Relaxed structures from a DFT study of randomly placed Zn atoms on Al sites in Al3Sc (Pm-3m); 2.9 per 100 lattice sites, or 4% of the Al sites

They can include metastable forms, forms that only their symmetry keeps from distorting, and reference structures, such as a clean host or a free molecule. Many lattices were held, and may come from another functional. Learned potentials proposed many of the starting structures, and made any amorphous part.

A periodic cell (150 Al, 52 Sc and 6 Zn atoms), relaxed in PBEsol with the lattice free:
208
Lattice="0.0001 8.1419 -12.2035 -0.0003 12.21 8.1338 16.2852 -0.0002 -0.0004" pbc="T T T"
Al 2.034 8.141 -10.169
Al 6.106 8.14 -10.17
Al 10.181 8.14 -10.171
Al 14.25 8.141 -10.169
Al -0.001 10.177 -10.171
Al 4.068 10.177 -10.171
Al 8.142 10.176 -10.171
Al 12.216 10.176 -10.172
Al 2.035 6.101 -8.139
Al 6.104 6.104 -8.135
Al 10.181 6.105 -8.135
Al 14.25 6.104 -8.132
Sc -0.001 8.139 -8.137
Sc 4.07 8.141 -8.137
Sc 8.144 8.141 -8.136
Sc 12.215 8.141 -8.136
Al 2.034 10.18 -8.133
Al 6.107 10.177 -8.136
Al 10.181 10.178 -8.135
Al 14.252 10.179 -8.137
Sc 0.001 12.218 -8.133
Sc 4.069 12.213 -8.134
Sc 8.143 12.212 -8.136
Sc 12.217 12.214 -8.138
Al 6.104 14.25 -8.131
Al 2.035 4.071 -6.1
Al 10.181 4.07 -6.101
Al 14.251 4.071 -6.101
Al -0.001 6.109 -6.096
Al 4.068 6.105 -6.103
Al 8.142 6.106 -6.101
Al 12.214 6.106 -6.099
Al 2.034 8.143 -6.102
Al 6.107 8.144 -6.1
Al 10.181 8.144 -6.1
Al 14.251 8.144 -6.098
Al -0.002 10.177 -6.105
Al 4.069 10.177 -6.102
Al 8.143 10.177 -6.101
Al 12.215 10.178 -6.101
Al 2.034 12.227 -6.086
Al 6.105 12.213 -6.1
Al 10.183 12.214 -6.1
Al 14.252 12.213 -6.099
Al 0.013 14.248 -6.081
Al 4.055 14.247 -6.088
Al 8.144 14.246 -6.104
Al 12.219 14.247 -6.101
Al 2.034 16.268 -6.088
Al 6.105 16.282 -6.106
Al 10.184 16.282 -6.103
Al 14.251 16.297 -6.121
Sc -0.001 4.067 -4.068
Sc 4.071 4.07 -4.067
Sc 8.142 4.07 -4.07
Sc 12.216 4.068 -4.068
Al 2.034 6.111 -4.063
Al 6.106 6.109 -4.069
Al 10.18 6.109 -4.063
Al 14.251 6.112 -4.064
Sc 4.067 8.147 -4.066
Sc 8.146 8.145 -4.066
Sc 12.214 8.146 -4.062
Sc 0.001 8.15 -4.061
Al 2.032 10.188 -4.068
Al 6.108 10.176 -4.059
Al 10.184 10.18 -4.067
Al 14.249 10.178 -4.063
Sc 4.076 12.202 -4.066
Sc 8.144 12.211 -4.066
Sc 12.22 12.212 -4.061
Sc 16.277 12.195 -4.072
Zn 2.024 14.245 -4.064
Al 6.099 14.245 -4.07
Al 10.182 14.244 -4.063
Al 14.275 14.246 -4.053
Sc 4.079 16.289 -4.068
Sc 8.142 16.28 -4.07
Sc 12.223 16.278 -4.069
Sc 16.272 16.299 -4.082
Al 2.031 18.306 -4.071
Al 6.108 18.317 -4.068
Al 10.184 18.313 -4.072
Al 14.248 18.317 -4.063
Sc 4.069 20.348 -4.07
Sc 8.144 20.349 -4.07
Sc 16.283 20.345 -4.07
Al 4.057 14.244 -2.054
Al 2.014 16.238 -2.056
Al 4.069 2.031 -2.036
Al 8.142 2.032 -2.037
Al 12.215 2.03 -2.037
Al 16.283 2.029 -2.036
Al 2.034 4.071 -2.036
Al 6.107 4.07 -2.035
Al 10.179 4.07 -2.036
Al 14.25 4.07 -2.035
Al 4.069 6.108 -2.036
Al 8.142 6.107 -2.036
Al 12.214 6.109 -2.035
Al 16.283 6.109 -2.035
Al 6.106 8.145 -2.036
Al 2.034 8.158 -2.017
Al 10.181 8.16 -2.017
Al 14.25 8.159 -2.019
Al 0.003 10.186 -2.003
Al 4.047 10.182 -2.019
Al 8.156 10.177 -2.02
Al 12.217 10.179 -2.002
Al 2.016 12.239 -2.038
Al 6.104 12.211 -2.035
Al 10.182 12.196 -2.018
Al 14.267 12.211 -2.019
Zn 0.002 14.244 -2.045
Al 8.143 14.244 -2.035
Al 12.211 14.243 -2.034
Al 6.105 16.28 -2.035
Al 10.181 16.281 -2.037
Al 14.267 16.266 -2.033
Al -0.001 18.304 -2.035
Al 4.063 18.31 -2.036
Al 8.143 18.314 -2.036
Al 12.217 18.311 -2.035
Al 2.033 2.033 0.001
Al 6.106 2.034 -0.001
Al 10.181 2.035 0
Al 14.252 2.032 -0.004
Sc 0 4.073 -0.003
Sc 4.07 4.071 -0.003
Sc 8.143 4.071 -0.002
Sc 12.215 4.073 -0.002
Al 2.036 6.114 -0.001
Al 6.107 6.103 -0.001
Al 10.177 6.113 -0.001
Al 14.251 6.114 0.003
Sc 4.081 8.134 -0.002
Sc 8.132 8.135 -0.002
Sc 12.218 8.126 0.002
Sc 16.282 8.13 0
Zn 2.026 10.18 -0.003
Al 6.104 10.179 -0.001
Zn 10.192 10.178 -0.001
Zn 14.251 10.177 -0.006
Sc -0.001 12.216 0.009
Sc 4.073 12.223 -0.007
Sc 8.132 12.218 -0.001
Sc 12.222 12.227 0
Al 2.019 14.239 -0.01
Al 6.102 14.25 -0.005
Al 10.178 14.239 -0.001
Al 14.267 14.239 -0.01
Sc 0.001 16.286 0.009
Sc 4.062 16.275 -0.008
Sc 8.144 16.28 -0.001
Sc 12.217 16.275 -0.001
Al 2.035 4.071 2.033
Al 6.106 4.072 2.034
Al 10.18 4.071 2.033
Al 14.252 4.071 2.033
Al 0 6.109 2.032
Al 4.069 6.106 2.032
Al 8.141 6.106 2.033
Al 12.215 6.108 2.032
Al 6.106 8.141 2.034
Al 2.033 8.159 2.016
Al 10.181 8.16 2.015
Al 14.252 8.174 2.034
Al 4.054 10.175 2.015
Al 8.154 10.175 2.016
Al 12.227 10.175 2.014
Al 16.273 10.171 2.019
Al 2.034 12.192 2.014
Al 6.103 12.211 2.03
Al 10.182 12.192 2.014
Al 14.252 12.175 2.031
Al -0.001 14.241 2.026
Al 4.064 14.243 2.029
Al 8.14 14.243 2.031
Al 12.218 14.24 2.03
Al 6.103 16.28 2.029
Al 2.038 6.108 4.059
Al 10.179 6.107 4.064
Al 14.253 6.118 4.067
Sc 0.011 8.131 4.066
Sc 4.065 8.142 4.065
Sc 8.147 8.143 4.064
Sc 12.206 8.135 4.06
Al 2.024 10.172 4.072
Al 6.106 10.175 4.058
Al 10.19 10.175 4.067
Zn 14.252 10.173 4.063
Sc 0.009 12.215 4.058
Sc 4.067 12.205 4.063
Sc 8.146 12.206 4.061
Sc 12.206 12.213 4.059
Al 2.037 14.243 4.064
Al 6.105 14.242 4.066
Al 10.178 14.243 4.061
Al 14.25 14.232 4.065
Al 4.069 10.172 6.099
Al 8.143 10.173 6.099
Al 12.229 10.172 6.083
Al 16.268 10.175 6.08
Al 2.032 12.208 6.099
Al 6.107 12.208 6.097
Al 10.181 12.207 6.098
Al 14.251 12.193 6.081
Sc 12.217 12.207 8.131

A periodic cell (150 Al, 52 Sc and 6 Zn atoms), relaxed in PBEsol with the lattice free:
208
Lattice="-12.2204 -8.142 -4.0774 -8.1456 4.0769 12.2164 -4.0793 12.2162 -8.1438" pbc="T T T"
Al -14.256 4.074 -10.184
Al -12.214 6.127 -10.178
Sc -16.286 4.071 -8.156
Al -10.19 6.124 -8.159
Al -14.26 -2.016 -8.132
Al -14.26 2.023 -8.132
Sc -12.227 4.072 -8.147
Al -14.262 6.111 -8.144
Sc -8.145 8.145 -8.136
Sc -12.239 8.151 -8.133
Al -6.115 10.181 -8.146
Al -12.24 -2.019 -6.113
Zn -14.26 0.008 -6.112
Al -10.195 0.002 -6.108
Al -16.298 2.04 -6.112
Al -12.239 2.022 -6.113
Al -8.15 2.036 -6.112
Zn -18.329 4.076 -6.113
Al -14.269 4.08 -6.11
Al -10.19 4.074 -6.114
Al -20.356 6.096 -6.107
Al -16.318 6.094 -6.109
Al -12.226 6.109 -6.112
Al -8.151 6.108 -6.112
Al -14.269 8.139 -6.106
Al -10.191 8.149 -6.116
Al -6.112 8.152 -6.108
Al -8.153 10.18 -6.108
Al -4.074 10.18 -6.109
Al -6.114 12.217 -6.102
Sc -12.223 -4.067 -4.077
Al -14.259 -2.017 -4.089
Al -10.185 -2.035 -4.075
Sc -16.308 0.006 -4.07
Sc -12.214 0.003 -4.063
Sc -8.148 -0.003 -4.074
Al -14.263 2.025 -4.092
Al -10.185 2.038 -4.075
Al -6.111 2.038 -4.072
Al -18.331 2.058 -4.093
Sc -16.29 4.075 -4.065
Sc -12.228 4.07 -4.077
Sc -8.149 4.074 -4.076
Sc -4.072 4.074 -4.071
Al -18.347 6.1 -4.076
Al -14.262 6.113 -4.075
Al -10.188 6.111 -4.073
Al -6.11 6.109 -4.071
Sc -16.303 8.146 -4.077
Sc -8.147 8.147 -4.073
Sc -4.087 8.148 -4.078
Sc -12.226 8.151 -4.079
Al -10.186 10.182 -4.072
Al -6.112 10.198 -4.055
Sc -8.161 12.22 -4.082
Al -12.222 -6.107 -2.04
Al -14.256 -4.07 -2.039
Al -10.178 -4.065 -2.036
Zn -6.111 -4.07 -2.038
Al -8.136 -2.052 -2.039
Al -16.296 -2.033 -2.04
Al -12.226 -2.034 -2.038
Al -18.333 0.008 -2.04
Al -14.263 0.009 -2.047
Al -10.181 -0.002 -2.03
Al -6.109 0.005 -2.041
Al -16.301 2.042 -2.042
Al -12.224 2.039 -2.039
Al -8.149 2.036 -2.039
Al -4.076 2.034 -2.037
Al -18.351 4.094 -2.049
Al -14.258 4.075 -2.033
Al -10.184 4.072 -2.04
Al -6.11 4.077 -2.035
Al -2.038 4.067 -2.035
Zn -20.372 6.114 -2.04
Al -16.294 6.114 -2.041
Al -12.226 6.11 -2.041
Al -8.151 6.108 -2.036
Al -4.062 6.123 -2.036
Al -18.35 8.134 -2.04
Al -14.263 8.148 -2.039
Al -6.105 8.141 -2.037
Al -10.185 8.15 -2.038
Al -16.305 10.179 -2.04
Al -12.228 10.179 -2.037
Al -8.136 10.195 -2.041
Al -10.179 12.219 -2.035
Al -14.252 -6.12 0.01
Sc -16.291 -4.075 -0.003
Sc -12.219 -4.069 0
Al -14.257 -2.032 -0.002
Al -10.187 -2.016 0.015
Al -6.111 -2.05 -0.015
Sc -16.289 0.01 -0.003
Sc -12.235 0.009 -0.013
Sc -8.136 -0.003 -0.014
Sc -4.077 -0.004 0
Al -18.331 2.042 -0.003
Al -10.185 2.021 0.013
Al -6.111 2.039 -0.001
Al -2.036 2.034 -0.001
Al -14.258 2.061 0.015
Sc -20.369 4.067 0.005
Sc -16.311 4.08 -0.018
Sc -12.209 4.073 -0.01
Sc -8.154 4.07 0.003
Sc -4.071 4.076 -0.001
Al -22.389 6.116 -0.018
Al -18.349 6.115 -0.016
Al -14.261 6.097 0.013
Al -10.184 6.114 -0.002
Al -6.113 6.109 0.002
Sc -24.441 8.148 -0.005
Sc -16.302 8.146 -0.001
Sc -12.227 8.143 0
Sc -20.369 8.166 0.008
Sc -8.145 8.153 -0.004
Al -18.333 10.2 0.014
Al -14.263 10.183 0
Al -10.188 10.183 0
Sc -12.223 12.221 -0.002
Sc -8.158 12.21 -0.001
Al -10.171 14.255 0.014
Al -14.253 -4.059 2.031
Al -16.294 -2.03 2.028
Al -12.208 -2.016 2.033
Al -8.165 -2.019 2.033
Al -18.327 0.01 2.032
Al -14.249 0.003 2.032
Zn -10.187 0.01 2.034
Al -6.12 -0.002 2.031
Al -20.371 2.038 2.034
Al -12.222 2.039 2.033
Al -8.163 2.019 2.033
Al -4.073 2.036 2.033
Al -16.281 2.058 2.031
Al -22.406 4.079 2.037
Al -18.322 4.079 2.029
Zn -14.257 4.077 2.032
Al -10.192 4.08 2.034
Al -6.113 4.072 2.035
Al -20.371 6.115 2.025
Al -16.287 6.097 2.031
Al -12.239 6.096 2.033
Al -8.149 6.113 2.033
Al -18.332 8.143 2.034
Al -10.189 8.145 2.034
Al -14.264 8.158 2.033
Al -16.314 10.2 2.033
Al -12.222 10.186 2.033
Al -8.151 10.19 2.035
Al -14.267 12.222 2.034
Al -10.174 12.236 2.038
Al -12.228 14.256 2.035
Sc -16.291 -4.062 4.055
Al -18.328 -2.029 4.066
Al -14.255 -2.032 4.067
Al -10.187 -2.019 4.057
Sc -20.372 0.007 4.069
Sc -16.288 0.008 4.068
Sc -12.232 0.008 4.079
Sc -8.137 0.001 4.081
Al -18.331 2.041 4.07
Al -10.184 2.025 4.056
Al -6.111 2.039 4.07
Al -14.256 2.058 4.052
Sc -20.358 4.079 4.055
Sc -16.306 4.077 4.08
Sc -12.21 4.074 4.076
Sc -8.151 4.072 4.066
Al -18.331 6.116 4.071
Al -14.26 6.098 4.054
Al -10.185 6.113 4.071
Al -6.109 6.111 4.073
Sc -12.226 8.144 4.068
Sc -8.149 8.15 4.072
Sc -16.296 8.151 4.066
Al -14.259 10.188 4.07
Al -10.188 10.184 4.07
Sc -12.22 12.224 4.07
Al -18.311 -4.081 6.103
Al -20.365 -2.035 6.103
Al -16.293 -2.039 6.101
Al -18.336 0.009 6.101
Al -14.258 0.009 6.111
Al -10.181 0.003 6.097
Al -16.295 2.039 6.105
Al -12.223 2.04 6.103
Al -8.144 2.039 6.107
Al -14.258 4.075 6.101
Al -10.18 4.072 6.107
Al -6.107 4.072 6.106
Al -12.222 6.11 6.106
Al -8.15 6.11 6.107
Al -14.257 8.145 6.104
Al -10.186 8.154 6.11
Al -12.225 10.185 6.107
Al -18.33 -2.029 8.141
Sc -16.304 0.002 8.13
Sc -12.21 0.004 8.129
Al -10.182 2.041 8.145
Sc -12.224 4.071 8.142
Sc -8.141 4.073 8.145
Al -10.184 6.109 8.147
Al -14.258 2.024 8.158
Al -12.235 2.024 10.178
Al -10.185 4.072 10.18

A periodic cell (150 Al, 52 Sc and 6 Zn atoms), relaxed in PBEsol with the lattice free:
208
Lattice="-4.072 12.2196 -0.0009 -0.001 0.0009 -16.2915 -16.2921 -4.0746 -0.0008" pbc="T T T"
Sc -16.284 -0.009 -16.283
Sc -12.218 0.019 -16.282
Al -10.152 2.035 -16.29
Sc -16.291 4.082 -16.281
Al -14.251 6.104 -16.288
Sc -16.29 8.135 -16.285
Al -16.287 -2.038 -14.259
Al -12.216 -2.032 -14.266
Al -8.154 -2.032 -14.257
Al -10.169 0.017 -14.259
Al -6.13 0.014 -14.256
Al -2.037 0.004 -14.26
Al -16.28 2.034 -14.251
Zn -8.145 2.033 -14.265
Al -4.078 2.036 -14.262
Al -18.329 4.072 -14.259
Al -10.17 4.056 -14.258
Al -6.126 4.058 -14.258
Al -2.037 4.073 -14.261
Al -16.291 6.109 -14.252
Al -12.218 6.105 -14.259
Al -8.15 6.104 -14.256
Al -4.075 6.105 -14.262
Al -18.324 8.15 -14.258
Al -14.255 8.147 -14.258
Al -10.186 8.149 -14.257
Al -6.107 8.149 -14.259
Al -8.15 10.185 -14.26
Al -4.074 10.185 -14.26
Al -14.251 0.017 -14.242
Al -12.238 2.037 -14.243
Al -14.253 4.057 -14.242
Sc -16.291 -4.07 -12.221
Al -14.25 -2.026 -12.216
Al -10.18 -2.037 -12.221
Sc -16.301 -0.009 -12.224
Sc -12.203 -0.01 -12.22
Sc -8.152 -0.01 -12.208
Sc -4.078 0.002 -12.224
Al -18.323 2.034 -12.221
Zn -14.252 2.036 -12.222
Al -10.176 2.034 -12.229
Al -6.126 2.036 -12.233
Al -2.039 2.036 -12.222
Sc -16.303 4.08 -12.223
Sc -12.206 4.08 -12.222
Sc -8.148 4.08 -12.213
Sc -4.076 4.071 -12.223
Al -18.329 6.114 -12.22
Al -14.255 6.104 -12.217
Al -10.182 6.112 -12.22
Al -6.109 6.109 -12.221
Sc -12.223 8.148 -12.217
Sc -8.145 8.146 -12.223
Sc -4.072 8.145 -12.221
Sc -16.289 8.15 -12.219
Al -10.187 10.184 -12.217
Al -6.109 10.186 -12.221
Al -16.293 -2.035 -10.185
Al -12.206 -2.036 -10.168
Al -8.163 -2.039 -10.164
Al -14.253 0.017 -10.201
Al -10.184 -0.013 -10.166
Al -6.112 0.001 -10.184
Al -2.038 0.003 -10.183
Al -16.278 2.034 -10.201
Al -12.231 2.034 -10.202
Al -8.149 2.035 -10.191
Al -4.077 2.035 -10.186
Al -18.327 4.072 -10.184
Al -14.254 4.055 -10.203
Al -10.183 4.073 -10.184
Al -6.11 4.072 -10.184
Al -2.035 4.073 -10.184
Al -16.292 6.109 -10.185
Al -12.222 6.108 -10.185
Al -8.146 6.11 -10.181
Al -4.075 6.108 -10.184
Al -18.325 8.148 -10.184
Al -10.183 8.148 -10.184
Al -6.109 8.148 -10.184
Al -14.256 8.161 -10.167
Al -8.148 10.183 -10.186
Al -4.074 10.184 -10.185
Al -18.324 2.036 -8.151
Sc -16.288 4.07 -8.15
Sc -12.222 4.07 -8.152
Sc -16.291 -4.072 -8.147
Al -14.247 -2.032 -8.149
Zn -10.182 -2.035 -8.147
Sc -16.287 0.001 -8.149
Sc -12.231 0.011 -8.148
Sc -8.138 0.013 -8.145
Sc -4.075 -0.002 -8.144
Al -14.256 2.039 -8.142
Al -10.188 2.03 -8.148
Al -6.105 2.039 -8.145
Al -2.035 2.038 -8.143
Sc -8.147 4.067 -8.145
Sc -4.072 4.073 -8.145
Al -18.329 6.107 -8.146
Al -14.255 6.113 -8.15
Al -10.181 6.105 -8.145
Al -6.11 6.109 -8.144
Sc -16.3 8.139 -8.146
Sc -12.21 8.135 -8.146
Sc -8.148 8.149 -8.145
Sc -4.073 8.145 -8.146
Al -10.191 10.184 -8.144
Al -6.108 10.185 -8.145
Al -16.287 -2.038 -6.109
Al -12.206 -2.035 -6.117
Al -8.169 -2.039 -6.126
Al -14.253 0.001 -6.106
Al -10.185 -0.014 -6.123
Al -6.112 0 -6.106
Al -2.035 0.003 -6.106
Al -16.293 2.035 -6.102
Al -12.221 2.037 -6.107
Al -8.148 2.034 -6.1
Al -4.078 2.036 -6.105
Al -18.326 4.071 -6.11
Al -14.253 4.07 -6.107
Al -10.187 4.071 -6.108
Al -6.108 4.074 -6.106
Al -2.033 4.074 -6.107
Al -16.291 6.107 -6.117
Al -12.221 6.105 -6.109
Al -8.15 6.109 -6.112
Al -4.068 6.108 -6.106
Al -18.326 8.149 -6.109
Al -10.185 8.147 -6.108
Al -6.107 8.146 -6.107
Al -14.255 8.161 -6.126
Al -8.144 10.182 -6.108
Al -4.074 10.184 -6.108
Sc -16.286 -4.068 -4.068
Al -14.232 -2.034 -4.058
Al -10.201 -2.034 -4.051
Sc -16.287 -0.013 -4.078
Sc -12.216 0.012 -4.081
Sc -8.153 -0.014 -4.083
Sc -4.076 0.002 -4.07
Al -18.311 2.033 -4.055
Al -14.27 2.035 -4.053
Al -10.167 2.032 -4.06
Al -6.126 2.036 -4.056
Al -2.035 2.039 -4.069
Sc -16.292 4.084 -4.081
Sc -12.219 4.065 -4.066
Sc -8.148 4.082 -4.082
Sc -4.073 4.073 -4.068
Al -18.327 6.111 -4.072
Al -14.252 6.109 -4.074
Al -10.188 6.109 -4.07
Al -6.108 6.109 -4.072
Sc -16.287 8.135 -4.087
Sc -8.146 8.144 -4.072
Sc -4.067 8.143 -4.07
Sc -12.227 8.151 -4.075
Al -10.185 10.183 -4.077
Al -6.106 10.185 -4.069
Al -16.293 -2.029 -2.036
Zn -12.221 -2.032 -2.037
Al -8.145 -2.033 -2.041
Al -14.249 0.002 -2.036
Al -10.185 0.002 -2.036
Al -6.127 0.014 -2.038
Al -2.037 0.002 -2.034
Zn -16.289 2.032 -2.036
Al -12.215 2.026 -2.035
Zn -8.153 2.031 -2.033
Al -4.07 2.038 -2.035
Al -18.311 4.055 -2.036
Al -14.269 4.056 -2.034
Al -10.169 4.057 -2.035
Al -6.126 4.057 -2.037
Al -2.02 4.088 -2.033
Al -16.29 6.107 -2.038
Al -12.227 6.104 -2.036
Al -8.148 6.103 -2.04
Al -4.081 6.105 -2.036
Al -10.186 8.146 -2.039
Al -6.107 8.149 -2.037
Al -18.306 8.164 -2.039
Al -14.27 8.16 -2.038
Al -8.152 10.184 -2.038
Al -4.064 10.184 -2.038
Sc -16.284 -4.069 -0.006
Al -14.232 -2.031 -0.013
Al -10.201 -2.033 -0.018
Sc -8.149 -0.021 -0.005
Sc -4.083 0.003 -0.002
Al -18.311 2.032 -0.012
Al -14.269 2.036 -0.019
Al -6.143 2.036 -0.002
Al -2.036 2.039 -0.001
Sc -12.216 4.059 -0.001
Sc -8.147 4.091 -0.002
Sc -4.079 4.069 -0.004
Al -18.326 6.11 -0.002
Al -10.188 6.108 -0.003
Al -6.109 6.108 0
Sc -8.147 8.143 -0.002
Sc -4.068 8.144 -0.004
Sc -12.224 8.151 -0.005
Al -10.183 10.183 -0.001
Al -6.108 10.187 -0.003
